Computed values

Within PBEsol ΔSCF on r²SCAN+rVV10 geometries, a surface Zn atom (bonded to 5 O; 1.1 Å below the adsorbate-free surface's top heavy atom) beside intact adsorbed N2H4 on hydroxylated wurtzite ZnO(0001), with 5.6 bridging OH per nm² (coverage 0.92 per nm²) (remark: the slab has an unscreened polarization field; the slab's own field lowers the top's lines by roughly 0.2 eV against the substrate's; a bond of the surface opens) is found to have an EB(Zn 2p3/2) − EB(substrate Zn 2p3/2) of 0.08 eV.

A Zn atom (in CH3O3Zn; bonded to 2 O, and to 2 O of the surface) of the adsorbed product of the step O-ZnMe* + O3 → O-Zn(OOOMe)* (earlier: ZnMe2 binds at O-H and loses Me as CH4) on (101)-oriented α-cristobalite SiO₂ with a single-silanol surface concentration of 4.9 × 10¹⁴ cm⁻² (surface coverage 0.61 nm⁻²) was studied in HSE06 ΔSCF on r²SCAN+rVV10 geometries (remark: not checked against measurements; the product may have lower forms), where its core-level Zn 2p3/2 binding-energy shift (relative to Zn bonded to 2 C in gaseous ZnMe2) equals -0.32 eV.

A Zn atom (bonded to Ti of the surface) of the adsorbed product of the step ZnEt* → Zn* + Et* (earlier: ZnEt2 dissociates at its bond to Et) on clean TiN(100) (surface coverage 0.86 nm⁻²) was studied in RPBE ΔSCF on r²SCAN+rVV10 geometries (remark: not checked against measurements; the product may have lower forms), where its work-function-corrected Zn 2p3/2 core-level shift relative to Zn bonded to 2 C in gaseous ZnEt2 (adsorbate-free surface Φ added) equals -3.28 eV.

Within HSE06 ΔSCF on r²SCAN+rVV10 geometries, a Zn atom (in CH3Zn; bonded to C, and to Cl of the surface) of reacted ZnMe2 (split into CH3ClZn (with Cl from the slab, with no bond to the surface) and CH3 (on Si)) on Cl-covered Si(100)-p(2×1) with all dimers doubly occupied (one Cl per dimer Si) (surface coverage 0.85 nm⁻²) (remark: not checked against measurements; other products may be lower) is found to have a core-level Zn 2p3/2 binding-energy shift (relative to Zn bonded to 2 C in gaseous ZnMe2) of -0.13 eV.